First-principles data

Formula	Symmetry	Case	Method	Substitution energy [eV]
MoWTaN3	P3m1	Nb-on-Ta substitution, 1 of 4 replaced	PET-MAD-S 1.6 (machine-learned potential)	-0.14